DFT results

bare W(110) slab, reaction HfCp(NMe2)3 → C11H22HfN3* + H* (by C-H scission; HfCp(NMe2)3 = (cyclopentadienyl)tris(dimethylamido)hafnium) at a full inhibitor layer of ethanol (bound by EtOH → C2H5O* + ½ H2; 6.7 per nm²), surface cell area 1.48 nm² by rev-vdW-DF2//r²SCAN+rVV10 (remark: not checked against measurements; an unconfirmed saddle) -> ETS relative to the separated reactants 1.92 eV, activation barrier relative to the adsorbed state 2.59 eV, transition-state destabilization by the inhibitor (positive if raised), inhibited minus uninhibited surface at their respective best sites 4.59 eV
organosilicate glass (SiCOH) with CH3/Si = 1/3 (Si30C10O55H30 model), reaction Si-CH3 + H2 → Si-H + CH4 of one molecule with one Si-CH3 bond, one bond selected for low ETS, r = 1.83 Å, θ(Si–C–X) = 107°/112°/113°, nearest neighbors of attacked Si: 3 O and 1 C, of leaving C: 3 H and 1 Si by r²SCAN on r²SCAN+rVV10 geometries (remark: barely checked against measurements; the glass is a bond-switching model; other bonds change too; probably about 0.2 eV too low, to judge by coupled cluster on molecules) -> reaction barrier measured from the free molecule and the empty glass 2.91 eV, activation energy relative to the molecule's lowest-energy state next to the bond 2.93 eV
amorphous SiO2 with 4.1 OH/nm², reaction O-[C5H13O2Si]* + HfI4 → O-HfI3* + [C5H13O2Si]I at a full inhibitor layer of trimethoxy(propyl)silane (bound by Si(nPr)(OMe)3 + H* → SiC5H13O2* + CH4O; 2.8 per nm²), less one molecule per cell,, surface cell area 1.45 nm² by HSE06-D3(BJ)//r²SCAN+rVV10 (remark: not checked against measurements; one patch of a glass that a learned potential made; the slab has a lower form) -> ETS relative to the separated reactants 0.63 eV, activation barrier relative to the adsorbed state 2.17 eV, final-state energy with products adsorbed, relative to reactants at infinite separation -0.54 eV, energy of the separated products relative to the separated reactants 0.27 eV
bare Cu(111) slab, reaction Si2Cl6 → Si(SiCl3)Cl2* + Cl*, surface cell area 0.88 nm² by optB88-vdW//r²SCAN+rVV10 (remark: r2SCAN+rVV10 missed its lab check on barriers) -> ETS relative to the separated reactants 0.14 eV
bare TiN(100) slab, reaction MoCl5 → MoCl4* + Cl* at a full inhibitor layer of trimethoxy(phenyl)silane (bound by SiPh(OMe)3 → SiC8H11O2* + CH3O*; 1.1 per nm²), less one molecule per cell,, surface cell area 1.78 nm² by rev-vdW-DF2//r²SCAN+rVV10 (remark: not checked against measurements) -> ETS relative to the separated reactants -5.44 eV, activation barrier relative to the adsorbed state 0.78 eV, transition-state destabilization by the inhibitor (positive if raised), inhibited minus uninhibited surface at their respective best sites -0.61 eV, final-state energy with products adsorbed, relative to reactants at infinite separation -6.46 eV
clean a-Al2O3, ligand transfer O* + NbF5 → O-NbF4* + F*, which hands F to a top Al atom (originally bonded to 3 O), 1.11 nm² supercell by rev-vdW-DF2//r²SCAN+rVV10 (remark: not checked against measurements; a higher saddle may lie on the way; one patch of a glass that a learned potential made) -> transition state energy with respect to the separated reactants -2.27 eV, reverse activation energy 0.02 eV
amorphous Si3N4 with 4.3 NH2 and 4.3 NH per nm², reaction [C4H7O2]* + HfCl4 → Cl* + [C4H7O2]HfCl3 at a full inhibitor layer of butanoic acid (bound by nPrCOOH + NH2* → C4H7O2* + NH3; 4.3 per nm²), 1.16 nm² cell by HSE06-D3(BJ)//r²SCAN+rVV10 (remark: not checked against measurements; a higher saddle may lie on the way; an unconfirmed saddle; its edge-sharing tetrahedra may be unusually reactive; one patch of a glass that a learned potential made; the slab has a lower form) -> ETS relative to the separated reactants 1.81 eV, activation barrier relative to the adsorbed state 3.13 eV
Cu2O(100) with 5.6 bridging OH per nm² (a model of copper's native oxide), reaction O-H* + MoCl5 → O-MoCl4* + HCl at a full inhibitor layer of aniline (bound by aniline + OH* → C6H6N* + H2O; 4.2 per nm²), less one molecule per cell,, 1.43 nm² cell by optB88-vdW//r²SCAN+rVV10 (remark: not checked against measurements; an unconfirmed saddle) -> ETS relative to the separated reactants -0.50 eV, transition-state destabilization by the inhibitor (positive if raised), inhibited minus uninhibited surface at their respective best sites 1.23 eV
amorphous HfO2 with 6.7 OH/nm², reaction [C2H5O]* + Ru(EtCp)2 → EtCp* + [C2H5O]Ru(EtCp) (Ru(EtCp)2 = bis(ethylcyclopentadienyl)ruthenium) at a full inhibitor layer of ethanol (bound by EtOH + OH* → C2H5O* + H2O; 5.9 per nm²), surface cell area 1.19 nm² by optB88-vdW//r²SCAN+rVV10 (remark: not checked against measurements; an inhibitor lifts off the surface, over an unknown barrier; from a constrained structure, not a true saddle; one patch of a glass that a learned potential made) -> ETS relative to the separated reactants 3.78 eV, activation barrier relative to the adsorbed state 4.85 eV
bare Mo(110) slab, reaction C6H17N2Si* + H2 → SiMe2(NMe2)2 + H* at a full inhibitor layer of bis(dimethylamino)dimethylsilane (bound by SiMe2(NMe2)2 → SiC6H17N2* + ½ H2; 2.0 per nm²), surface cell area 1.54 nm² by rev-vdW-DF2//r²SCAN+rVV10 (remark: r2SCAN+rVV10 missed its lab check on layers' densities and losses; a barrierless path may exist; a higher saddle may lie on the way) -> ETS relative to the separated reactants -0.06 eV, maximum activation energy from any minimum along the reaction path 1.05 eV
amorphous carbon-doped silicon oxide (SiCOH) with a methyl/Si molar ratio of unity (represented by Si22C22O33H66), reaction Si-O + HCl → Si-Cl + H-O of one molecule with one Si-O bond, at one 1.64 Å bond picked for a low transition state, with the attacked Si bonded to O at 1.61, O at 1.64, O at 1.64 and C at 1.84 Å, and the leaving O to 2 Si at an angle of 127° to the bond by r²SCAN on r²SCAN+rVV10 geometries (remark: barely checked against measurements; the glass is a bond-switching model; probably about 0.2 eV too low, to judge by coupled cluster on molecules) -> reaction barrier measured from the free molecule and the empty glass 1.17 eV, activation energy relative to the molecule's lowest-energy state next to the bond 1.44 eV
bare NiAl(110), reaction HfCl4 → HfCl3* + Cl* at a full inhibitor layer of aniline (bound by aniline → C6H6N* + ½ H2; 4.3 per nm²), 0.92 nm² cell by optB88-vdW//r²SCAN+rVV10 (remark: not checked against measurements; the inhibitors move aside, over an unknown barrier; the top may be a constrained point on the way into the layer) -> ETS relative to the separated reactants 0.78 eV, activation barrier relative to the adsorbed state 1.28 eV, transition-state destabilization by the inhibitor (positive if raised), inhibited minus uninhibited surface at their respective best sites 1.77 eV
bare Ru(0001) slab, reaction [C5H5N]* + Ru(tmm)(CO)3 → [C5H5N]Ru(tmm)(CO)2* + CO (Ru(tmm)(CO)3 = tricarbonyl(trimethylenemethane)ruthenium) at a full inhibitor layer of pyridine (bound by pyridine → pyridine*; 2.5 per nm²), surface cell area 1.57 nm² by rev-vdW-DF2//r²SCAN+rVV10 (remark: not checked against measurements; an unconfirmed saddle) -> ETS relative to the separated reactants 1.24 eV, activation barrier relative to the adsorbed state 1.78 eV
hydroxylated monoclinic ZrO2(-111) facet bearing 4.5 bridging OH groups per square nanometer, reaction O-H* + MoO2Cl2 → O-MoO2Cl* + HCl at a full inhibitor layer of (dimethylamino)trimethylsilane (bound by SiMe3(NMe2) + H* → SiC3H9* + C2H7N; 3.0 per nm²), less one molecule per cell,, surface cell area 1.33 nm² by optB88-vdW//r²SCAN+rVV10 (remark: not checked against measurements; from a constrained structure, not a true saddle; the products lie above the transition state) -> ETS relative to the separated reactants -1.87 eV, transition-state destabilization by the inhibitor (positive if raised), inhibited minus uninhibited surface at their respective best sites -0.01 eV
bare C54-TiSi2(001), reaction Hf(NMe2)4 → Hf(NMe2)3* + NMe2* (Hf(NMe2)4 = tetrakis(dimethylamido)hafnium) at a full inhibitor layer of butylphosphonic acid (bound by BuPO3H2 → PC4H10O3* + H*; 3.8 per nm²), 1.57 nm² cell by r²SCAN+rVV10 (remark: not checked against measurements; from a constrained structure, not a true saddle; the slab has a lower form; the top may be a constrained point on the way into the layer) -> ETS relative to the separated reactants 1.10 eV, activation barrier relative to the adsorbed state 1.95 eV, transition-state destabilization by the inhibitor (positive if raised), inhibited minus uninhibited surface at their respective best sites 3.92 eV
a-SiO2 with OH:Si = 1:6 (Si36O75H6 cell), reaction Si-OH + H2 → Si-H + H2O of one molecule with one Si-OH bond, one typical bond, r(Si–O) = 1.62 Å, CN(attacked Si) = 4 O, CN(leaving O) = 1 H + 1 Si, θ at O = 124° relative to the bond by r²SCAN on r²SCAN+rVV10 geometries (remark: barely checked against measurements; the glass is a bond-switching model; probably about 0.2 eV too low, to judge by coupled cluster on molecules) -> reaction barrier measured from the free molecule and the empty glass 2.37 eV, activation energy relative to the molecule's lowest-energy state next to the bond 2.25 eV
bare Co(0001) slab, reaction [C6H5N]H* + CoCp2 → [C6H5N]Co(C5H5)* + CpH (CoCp2 = bis(cyclopentadienyl)cobalt) at a full inhibitor layer of aniline (bound by aniline → C6H6N* + ½ H2; 2.0 per nm²), surface cell area 1.47 nm² by r²SCAN+rVV10 (remark: not checked against measurements; a spectator ligand has slipped on or left its metal) -> ETS relative to the separated reactants 0.92 eV, activation barrier relative to the adsorbed state 1.65 eV, final-state energy with products adsorbed, relative to reactants at infinite separation 0.33 eV
bare Si(001)-2×1 surface with one P atom occupying the closest equivalent top-layer position that has no bond to the site, reaction PH3(g) → PH2* + H* (dissociative adsorption) at the two atoms of one dimer (bare Si and bare Si), 2.36 nm² supercell by HSE06-D3(BJ)//r²SCAN+rVV10 (remark: r2SCAN+rVV10 missed its lab check on barriers) -> ETS relative to separated reactants -0.61 eV, reverse activation energy 1.87 eV
hydrogenated amorphous silicon carbonitride (SiCN:H) with 39% H (modelled as Si36N22C28H54), reaction Si-CH3 + CH3OH → Si-OCH3 + CH4 of one molecule with one Si-CH3 bond, mean over 3 typical bonds by r²SCAN+rVV10 (remark: barely checked against measurements; the glass is a bond-switching model; probably about 0.2 eV too low, to judge by coupled cluster on molecules) -> reaction barrier measured from the free molecule and the empty glass 1.78 eV, activation energy relative to the molecule's lowest-energy state next to the bond 2.41 eV